{"compound": "MgZnY4O8", "space_group": "F-43m", "method": "DFT (r2SCAN)", "density [g/cm3]": 4.767, "mean NN distance [Å]": 2.144, "lattice parameter a [Å]": 9.278, "average distance from Zn to its 4 nearest neighbors [Å]": 2.089, "average distance from Mg to its 4 nearest neighbors [Å]": 2.102}
{"compound": "In4SbP3", "space_group": "Pm-3m", "method": "DFT (r2SCAN)", "density [g/cm3]": 6.137, "mean NN distance [Å]": 2.835, "lattice parameter a [Å]": 5.671, "average P-site bond length (6 nearest neighbors) [Å]": 2.835}
{"compound": "Ta2FeCoPt4", "space_group": "Cmmm", "method": "DFT (r2SCAN)", "density [g/cm3]": 17.73, "mean NN distance [Å]": 2.720, "lattice parameter a [Å]": 5.452, "b [Å]": 7.916, "c lattice constant [Å]": 5.456, "average Pt-site bond length (12 nearest neighbors) [Å]": 2.751}
{"compound": "Sc2InAuO6", "space_group": "P-1", "method": "DFT (r2SCAN)", "density [g/cm3]": 7.029, "mean NN distance [Å]": 2.031, "lattice parameter a [Å]": 3.313, "b [Å]": 5.334, "c lattice constant [Å]": 6.817, "average distance from Sc to its 6 nearest neighbors [Å]": 2.176}
{"compound": "Hf4InAl", "space_group": "P-6m2", "method": "DFT (r2SCAN)", "density [g/cm3]": 11.45, "mean NN distance [Å]": 2.853, "lattice parameter a [Å]": 4.907, "c lattice constant [Å]": 5.949, "average distance from the Hf site to its first coordination shell [Å]": 3.120}
{"compound": "PbZn4Te2Se3", "space_group": "Cm", "method": "DFT (PBEsol)", "density [g/cm3]": 5.978, "mean NN distance [Å]": 2.519, "lattice parameter a [Å]": 21.13, "b [Å]": 4.201, "c lattice constant [Å]": 6.126, "cell angle beta (conventional cell) [°]": 101.0}
{"compound": "Ga4SiO8", "space_group": "C2/m", "method": "DFT (r2SCAN)", "density [g/cm3]": 5.316, "mean NN distance [Å]": 1.819, "lattice parameter a [Å]": 12.29, "b [Å]": 2.942, "c lattice constant [Å]": 9.311, "cell angle beta (conventional cell) [°]": 126.2}
{"compound": "KHSe", "space_group": "Ama2", "method": "DFT (PBEsol)", "density [g/cm3]": 1.941, "mean NN distance [Å]": 2.077, "lattice parameter a [Å]": 8.794, "b [Å]": 6.973, "c lattice constant [Å]": 6.644, "average K-site bond length (4 nearest neighbors) [Å]": 3.261}
{"compound": "Li6OTe2", "space_group": "P-3m1", "method": "DFT (r2SCAN)", "density [g/cm3]": 3.494, "mean NN distance [Å]": 2.140, "lattice parameter a [Å]": 6.049, "c lattice constant [Å]": 4.692, "average distance from the Li site to its first coordination shell [Å]": 1.920}
{"compound": "Fr4K2IBr5", "space_group": "Cm", "method": "DFT (r2SCAN)", "density [g/cm3]": 4.331, "mean NN distance [Å]": 3.554, "lattice parameter a [Å]": 26.99, "b [Å]": 5.093, "c lattice constant [Å]": 8.833, "cell angle beta (conventional cell) [°]": 109.1}
{"compound": "CaAgAl6", "space_group": "P4/mmm", "method": "DFT (r2SCAN)", "density [g/cm3]": 3.235, "mean NN distance [Å]": 2.691, "lattice parameter a [Å]": 4.258, "c lattice constant [Å]": 8.773, "average Ca-site bond length (16 nearest neighbors) [Å]": 3.415}
{"compound": "silver aluminum ditelluride", "space_group": "P4_2/m", "method": "hybrid DFT (HSE06)", "density [g/cm3]": 4.161, "mean NN distance [Å]": 2.647, "lattice parameter a [Å]": 6.841, "c lattice constant [Å]": 6.652, "average Te-site bond length (3 nearest neighbors) [Å]": 2.649}